crystal  symmetry  system  functional  remark  result
NiAl2  P21/m  -  r²SCAN+rVV10  -  calculated band gap 0.0 eV
Al7P5As2  #160  -  GGA-PBEsol  -  polycrystalline shear wave velocity 3.976 km/s; elastic Debye temperature θ_D 476.8 K
RbCl2F  #123  -  SCAN  -  effective mass of electrons 0.52 mₑ
HfNbO4  #119  -  AM05  -  B_0 178 GPa
Sn2HfGeN4  #8  +3% uniaxial strain along [010], other dimensions held  TASK  -  calculated band gap 2.1 eV
K4Pb2Bi3Sb  #8  -  r²SCAN  -  formation energy -0.3 eV per atom
MoCo2  #71  +1% biaxial strain in the (001) plane  r²SCAN  -  longest Co bond length in the first coordination shell 2.654 angstrom; relative change in the (001) interplanar spacing -0.635 %
Ti2Rh  #139  -1.2% biaxial strain in the (001) plane  PET-OMAD-S (machine-learned potential)  -  strain energy 3.012 meV atom⁻¹; average of the two in-plane principal stresses (tension taken as positive) -2.727 GPa
Y2NiZnSi2  #25  at 5 GPa  HSE  -  calculated band gap 0.0 eV
Zr2CoNi  #11  -  EAM (force field)  doubtful: it relaxed to a cell whose proportions differ from the given one's by over 8%  volume per atom 16 Å³ per atom
B4NPAs2  #6  -  rSCAN  -  calculated band gap 0.3 eV
lithium indium ditelluride  #164  -0.75% uniaxial strain along [11-20]  DFT-LDA  without LO-TO splitting  highest phonon wavenumber at q = 0 (without LO–TO splitting) 258 cm-1
GaAl2N2P  #8  -  r²SCAN  -  volume per atom 13 Å³ per atom
CaZrIr2  #123  -  PBEsol+SOC  doubtful  N(E) within ~0.2 eV of E_F 0.407 states/eV per atom
TaV2N  C2/m  -  HSE  -  minimum optical phonon frequency ω_min at the Γ point (imaginary modes negative) 179.9 cm-1
Ti2AlC  #166  -  MS2  -  formation energy -0.7 eV per atom
Ag2CdTiSe2Te2  #42  -  PET-OMAD-S (machine-learned potential)  -  formation energy -0.4 eV per atom
Mg2ZrLi  #123  on the lattice of Mg2ZrCu  GGA-PBEsol  -  N(E) within ~0.2 eV of E_F 0.738 states/eV per atom; ⟨v_F⟩ 4.424 10⁵ m/s; free-carrier plasma energy averaged over all directions 5.193 eV; in-plane Drude plasma frequency 5.814 eV; Drude plasma energy ħω_p along the c axis 3.644 eV; direction-averaged ρλ 9.915 10⁻¹⁶ Ω m²
CuSbTe  #62  -  r²SCAN+SOC  doubtful: it includes the strain energy of another functional's geometry  formation energy -0.1 eV per atom
Ta4NbW  #12  +0.8% biaxial strain in the (010) plane  r²SCAN  -  minimum optical phonon frequency ω_min at the Γ point (imaginary modes negative) 106.7 cm-1
1T-VS2  P-3m1  -  r²SCAN+D3(BJ)  -  net spin moment 0.3 μB/atom
Cs2MoOF5  #107  -  r²SCAN  without LO-TO splitting  highest phonon wavenumber at q = 0 (without LO–TO splitting) 955 cm-1
Ta2CrCo  #225  -  r²SCAN+SOC  -  net spin moment 0.3 μB/atom
Cs2Na2OAt2  I4/mmm  -  HSE  -  calculated band gap 2.4 eV